Computed values

Formula; Method; n-type barrier height [eV]; p-type barrier height [eV]
Sc3Si5 in contact with Ge(110); r²SCAN with HSE06 band edges; 0.26; 0.39